Task: estimate the PBEsol result for a film with its surfaces parallel to the (001) planes of CrB (≈7 Å thick, Cr → V substitution at the outermost Cr sites).
Answer: density of states within about 0.2 eV of the Fermi level 0.797 states/eV per atom

Task: estimate the PBEsol result for the (010) surface of TiMo2 (space group P21/m) (8.8 Å film).
Answer: density of states within about 0.2 eV of the Fermi level 1.088 states/eV per atom

Q: What does BLYP give for a W2Al(001) slab (space group Fmmm, #69) (slab thickness = 19.6 Å)?
A: The density of states within about 0.2 eV of the Fermi level is 0.717 states/eV per atom.

Q: What does LDA give for a GePbCSn(11-20) slab (space group P3m1, #156) (slab thickness = 6.1 Å)?
A: The density of states within about 0.2 eV of the Fermi level is 0.529 states/eV per atom.

Task: estimate the PBE result for ε-Fe (remark: doubtful).
Answer: density of states within about 0.2 eV of the Fermi level 1.254 states/eV per atom and mean Fermi velocity 3.620 10⁵ m/s

Q: What does PBEsol give for a Ni2PtCoSi4(001) slab (space group P21/m, #11) (slab thickness = 7.7 Å)?
A: The density of states within about 0.2 eV of the Fermi level is 0.462 states/eV per atom.

Task: estimate the revPBE result for the (001) surface of HfNi4As2 (space group P42/mnm) (7.5 Å film).
Answer: density of states within about 0.2 eV of the Fermi level 0.850 states/eV per atom

Task: estimate the LDA result for a SnNi(100) slab (space group Pnma, #62) (slab thickness = 8.8 Å) (remark: doubtful).
Answer: density of states within about 0.2 eV of the Fermi level 0.650 states/eV per atom

Task: estimate the WC result for the (11-20) surface of ZrWC2 (space group P-6m2) (7.6 Å film).
Answer: density of states within about 0.2 eV of the Fermi level 0.495 states/eV per atom

Task: estimate the PBEsol result for a Ni3Fe2Mn(001) slab (space group P2/m, #10) (slab thickness = 12.2 Å).
Answer: density of states within about 0.2 eV of the Fermi level 0.954 states/eV per atom, spin polarisation near the Fermi level -16.22 % and largest spin moment on one atom 2.858 μB

Q: What does PBEsol give for a (11-20) film of Sb (about 11 Å thick) (remark: doubtful)?
A: The density of states within about 0.2 eV of the Fermi level is 0.140 states/eV per atom.

Q: What does r²SCAN give for a NbTa2Ge6(001) slab (space group C222, #21) (slab thickness = 6.8 Å)?
A: The density of states within about 0.2 eV of the Fermi level is 0.908 states/eV per atom.